Calculated properties

PBEsol (partly with r²SCAN force constants) + T-matrix and Boltzmann transport predicts that a manganese-on-tin substitution in cassiterite (stannic oxide) (defect conc. 1E20/cm³, zero charge, 3 unpaired e⁻, directional avg.) (remark: the same calculation in r2SCAN missed its lab check; leaves out scattering by the defect's spin or reorientation) has a phonon thermal conductivity degradation (T = 300 K) of 13 % and an additional thermal resistivity at room temperature of 4.1 m K/kW.
r²SCAN + T-matrix and Boltzmann transport predicts that interstitial sodium in wurtzite zinc(II) oxide (charge state +1, free-carrier scattering neglected, defect concentration 1 × 10²⁰ cm⁻³, directionally averaged) (remark: this method missed its lab check on dopants that give free carriers; the defect's scattering is probably a little low) has a phonon thermal conductivity degradation (T = 300 K) of 30 % and an additional thermal resistivity at room temperature of 9.0 m K/kW.
r²SCAN + T-matrix and Boltzmann transport predicts that an iron-on-zirconium substitution in m-zirconium oxide (orientation-averaged, defect charge -1, spin moment 5 μB, concentration 1·10²⁰ cm⁻³, neglecting scattering by free electrons and holes) (remark: this method missed its lab check on dopants that give free carriers; the defect's scattering is probably a little low; leaves out scattering by the defect's spin or reorientation; the host's anharmonic force constants fit less well than usual) has a phonon thermal conductivity degradation (T = 300 K) of 15 % and an additional thermal resistivity at room temperature of 16 m K/kW.
r²SCAN + T-matrix and Boltzmann transport predicts that interstitial chromium in zinc-blende Ge₀.₅Si₀.₅ (modeled as ordered, net defect charge +1 e, 2S = 5, defects at 1 × 10²⁶ m⁻³, scattering by free carriers omitted) (remark: this method missed its lab check on dopants that give free carriers; leaves out scattering by the defect's spin or reorientation; the real, disordered material conducts heat much less well) has a phonon thermal conductivity degradation (T = 300 K) of 53 % and an additional thermal resistivity at room temperature of 8.7 m K/kW.
HSE06 (partly with r²SCAN force constants) + T-matrix and Boltzmann transport gives Na on In's site in ZnInGaO4 (R3m) (ordered model, neutral, 1e20 defects/cm³, averaged over directions) (remark: the same calculation in r2SCAN missed its lab check; the real, disordered material conducts heat much less well; probably a little high, from the phonon mesh) a phonon thermal conductivity degradation (T = 300 K) of 32 % and an additional thermal resistivity at room temperature of 19 m K/kW.
PBEsol (partly with r²SCAN force constants) + T-matrix and Boltzmann transport gives a fluorine-on-carbon substitution in 3C-carborundum (F4̄3m) (q = +2, 1 unpaired spin, defect density 1e20 cm⁻³, without phonon-carrier scattering) (remark: the same calculation in r2SCAN missed its lab check on dopants that give free carriers; the defect's scattering is probably a little low; leaves out scattering by the defect's spin or reorientation; may not be converged in the phonon mesh; from a small supercell, whose images affect the defect strongly; rough, as an atom is too loosely held to be harmonic) a phonon thermal conductivity degradation (T = 300 K) of 62 % and an additional thermal resistivity at room temperature of 3.4 m K/kW.
PBEsol (partly with r²SCAN force constants) + T-matrix and Boltzmann transport gives interstitial copper in diamond (carbon) (q = -2, 1 unpaired spin, defect density 1e20 cm⁻³, without phonon-carrier scattering) (remark: the same calculation in r2SCAN missed its lab check on dopants that give free carriers; leaves out scattering by the defect's spin or reorientation; from a small supercell, whose images affect the defect strongly) a phonon thermal conductivity degradation (T = 300 K) of 86 % and an additional thermal resistivity at room temperature of 2.7 m K/kW.
PBEsol (partly with r²SCAN force constants) + T-matrix and Boltzmann transport predicts that a tin-on-tellurium substitution in cubic zinc telluride (-2 charge state, 1 × 10²⁰ defects per cm³, excluding phonon scattering by free carriers) (remark: the same calculation in r2SCAN missed its lab check on dopants that give free carriers; the defect's scattering is probably a little low; the change in the bonds probably reaches beyond the atoms calculated) has a phonon thermal conductivity degradation (T = 300 K) of 31 % and an additional thermal resistivity at room temperature of 21 m K/kW.
HSE06 (partly with r²SCAN force constants) + T-matrix and Boltzmann transport gives a silicon-on-oxygen substitution in β-gallia (C2/m) (3-fold O site (2 tetrahedral Ga neighbors), q = 0, off-site Si configuration, n_def = 1e20 cm⁻³, isotropic average) (remark: the same calculation in r2SCAN missed its lab check; probably a little high, from the phonon mesh) a phonon thermal conductivity degradation (T = 300 K) of 20 % and an additional thermal resistivity at room temperature of 16 m K/kW.
PBEsol (partly with r²SCAN force constants) + T-matrix and Boltzmann transport gives La on B's site in BN (F-43m) (charge +2, no free-carrier scattering, 1e20 defects/cm³) (remark: the same calculation in r2SCAN missed its lab check on dopants that give free carriers; the defect's scattering is probably a little low; from a small supercell, whose images affect the defect strongly) a phonon thermal conductivity degradation (T = 300 K) of 70 % and an additional thermal resistivity at room temperature of 2.7 m K/kW.
r²SCAN + T-matrix and Boltzmann transport gives Sc on Al's site in α-Al2O3 (R-3c) (charge -1, 1 unpaired electron, no free-carrier scattering, 1e20 defects/cm³, averaged over directions) (remark: this method missed its lab check on dopants that give free carriers; the defect's scattering is probably a little low; leaves out scattering by the defect's spin or reorientation) a phonon thermal conductivity degradation (T = 300 K) of 16 % and an additional thermal resistivity at room temperature of 4.7 m K/kW.
PBEsol (partly with r²SCAN force constants) + T-matrix and Boltzmann transport gives interstitial Au in wurtzite AlN (P63mc) (charge +1, no free-carrier scattering, 1e20 defects/cm³, averaged over directions) (remark: the same calculation in r2SCAN missed its lab check on dopants that give free carriers; the defect's scattering is probably a little low; rough, as an atom is too loosely held to be harmonic) a phonon thermal conductivity degradation (T = 300 K) of 76 % and an additional thermal resistivity at room temperature of 10 m K/kW.